Compound & Symmetry & System & Functional & Remark & Result & observed \\
\hline
BaSrScFeO6 & F-43m & - & r²SCAN & doubtful & hole mass (harmonic mean over directions) 1.248 m_e & - \\
Ba₂S₆SnTi & P4mm & -2.4% biaxial strain in the (001) plane & r²SCAN & - & density of states within about 0.2 eV of the Fermi level 0.200 states/eV per atom; energy relative to the unstrained cell 9.373 meV/atom; mean in-plane stress, positive in tension -2.428 GPa & - \\
Ge₆Pd₆Ti & P6/mmm & - & PET-OMat-S (machine-learned potential) & - & volume 16.7 Å³/atom & - \\
ErSnZn & P6₃/mmc & - & PBEsol & - & density 8.912 g/cm³; mean distance to the nearest neighbour 2.846 Å; lattice constant a 4.621 Å; lattice constant c 7.081 Å; mean distance from the Er site to its 14 nearest neighbours 3.250 Å & - \\
4H-SeZn & - & started as P63mc (form 2) & HSE06 & doubtful: it includes the strain energy of another functional's geometry & formation energy -0.86 eV/atom & SeZn (α, F-43m): formation enthalpy = -164.5 kJ/mol (298.15 K, vapour pressure) \\
SSeSnZn & P6₃mc & - & r2SCAN+rVV10 & - & formation energy -0.50 eV/atom & - \\
Mo₃Se₈W & P6̄m2 & -3% biaxial strain in the (0001) plane, other dimensions held & LDA & - & hole mass (harmonic mean over directions) 0.644 m_e & - \\
Cd2HgZnSe4 & Pm & - & Stillinger-Weber (force field) & without LO-TO splitting & highest zone-center phonon frequency 304 cm-1 & - \\
Bi₂S₄Sb & Imma & +2% uniaxial strain along [100] & PET-OMat-S (machine-learned potential) & - & volume 27.2 Å³/atom & - \\
WAg & Pm-3m & at 9 GPa & r2SCAN+SOC & - & density of states within about 0.2 eV of the Fermi level 1.133 states/eV per atom; mean Fermi velocity 3.766 10⁵ m/s & - \\
Co₇K₄O₁₆ & P2₁ & - & r²SCAN & - & volume 12.3 Å³/atom & - \\
C10H10Br6IN2P & C2/m & at 3 GPa & rVV10 & - & volume 13.9 Å³/atom & - \\
C₁₆H₈Se₃ & P2₁2₁2₁ & - & r2SCAN+D3(BJ) & - & density 2.297 g/cm³; mean distance to the nearest neighbour 1.259 Å; lattice constant a 3.946 Å; lattice constant b 7.676 Å; lattice constant c 41.73 Å; mean distance from the Se site to its 2 nearest neighbours 1.865 Å & - \\
C5H5Br5 & P21/c & at 8 GPa & LDA & - & calculated smallest direct gap 3.113 eV & - \\
HgSe & Pnma & - & rev-vdW-DF2 & - & hole mass (harmonic mean over directions) 0.573 m_e & HgSe (zinc blende, F-43m): hole mass = 0.78 m_e \\
As₇In₈Sb & R3 & - & LDA & - & formation energy -0.10 eV/atom & - \\
GeLaPt₃ & P4mm & - & PBEsol & - & density of states within about 0.2 eV of the Fermi level 0.564 states/eV per atom; shear modulus (Hill average) 60.89 GPa; Young's modulus (Hill average) 160.6 GPa; elastic constant C11 217.5 GPa; elastic constant C12 98.46 GPa; elastic constant C13 115.3 GPa & - \\
Ba₂OTe & P4/nmm & -3% biaxial strain in the (001) plane & HSE06 & - & onset of strong absorption (10 per μm) 3.701 eV; reflectance at 589 nm 15.74 %; refractive index at 589 nm 2.315; extinction coefficient at 589 nm 0.000; refractive index at 193 nm 2.052; extinction coefficient at 193 nm 1.487 & - \\
Co₄CuMnSn₂ & P4/mmm & +1.5% biaxial strain in the (001) plane, other dimensions held & HISS & doubtful: it relaxed to a cell whose proportions differ from the given one's by over 8% & calculated band gap 0.00 eV & - \\
C9H8BrNO2 & P-1 & at 2 GPa & r2SCAN+D4 & - & calculated smallest direct gap 1.875 eV & - \\
TiMo3 & R-3m & +3% biaxial strain in the (11-20) plane & EAM (force field) & - & energy relative to the unstrained cell 30.20 meV/atom; mean in-plane stress, positive in tension 9.462 GPa & - \\
AsC₂SbSc₄ & P6̄m2 & -0.5% biaxial strain in the (11-20) plane & PBEsol & - & volume 16.6 Å³/atom & - \\
CaO & P63mc & - & LDA & doubtful: it includes the strain energy of another functional's geometry & formation energy -3.11 eV/atom & CaO (Fm-3m): formation enthalpy = -635.09 kJ/mol \\
IrO₆Sr₂Zr & C2/m & at 2 GPa & r²SCAN & - & density of states within about 0.2 eV of the Fermi level 0.340 states/eV per atom; spin polarisation near the Fermi level -90.64 %; largest spin moment on one atom 0.522 μB & - \\